First-principles data

Within PBEsol, a neutral vacancy on the O sublattice (V_O) (6-fold site) in Cd6SnO8 in Fm-3m (30-site supercell, all Δμ = 0 relative to the elemental phases) is found to have an E_form of 2.9 eV. Within OFR2, Ge3Si4C3 in Cm is found to have a DOS near E_F (about ±0.4 eV) of 0.099 states/eV per atom.